reaction CH3C(CH2)C(CH2)(CH3)O* → dmbd* + O* on Ru(0001), dmbd: 2,3-dimethylbutadiene by optB88-vdW//rev-vdW-DF2 (remark: not checked against measurements) → reaction energy with each species adsorbed separately -1.21 eV
the reaction RhCl2* → RhCl* + Cl* on Rh(111) precovered with 15.9 Si per nm², 1.01 nm² cell by optB88-vdW//rev-vdW-DF2 (remark: this method puts whole depositions too far uphill; a bond is so stretched that an adsorbate may be little more than its pieces) → reaction energy with each species adsorbed separately 0.02 eV
CH2CHCHC(ads) → CHCHCHC(ads) + H(ads) on the Ir(111) surface by RPBE//rev-vdW-DF2 (remark: not checked against measurements) → reaction energy with each species adsorbed separately 0.05 eV
amorphous SiO2 with 4.1 OH per nm², reaction [C2H3O2]* + Hf(MeCp)2Me(OMe) → Me* + [C2H3O2]Hf(MeCp)2(OMe) (Hf(MeCp)2Me(OMe) = methoxo(methyl)bis(methylcyclopentadienyl)hafnium) at a full inhibitor layer of acetic acid (bound by AcOH + OH* → C2H3O2* + H2O; 3.4 per nm²), 1.45 nm² cell by HSE06-D3(BJ)//r2SCAN+rVV10 (remark: not checked against measurements; one patch of a glass that a learned potential made; the slab has a lower form) → reaction energy from the separated reactants to the adsorbed products -1.54 eV
NH2NH(ads) → NH2(ads) + NH(ads) on Mo(110) by optB88-vdW//rev-vdW-DF2 (remark: not checked against measurements) → reaction energy with each species adsorbed separately -2.35 eV
the reaction CH3NCH2CHN(CH2)CH3* → CH3NCH2CH* + CH3NCH2* on Ni/Si-terminated NiSi(111) by r2SCAN+rVV10//rev-vdW-DF2 (remark: not checked against measurements) → reaction energy with each species adsorbed separately -1.58 eV
dissociation of adsorbed SiHBr into SiH* and Br* on Si-terminated Mo3Si(110) by r2SCAN+rVV10//rev-vdW-DF2 (remark: not checked against measurements) → reaction energy with each species adsorbed separately -0.07 eV
the reaction CH3C(CH3)(O)N* → CH3C(CH3)O* + N* on Cu(111) by rev-vdW-DF2 (remark: not checked against measurements) → reaction energy with each species adsorbed separately 0.74 eV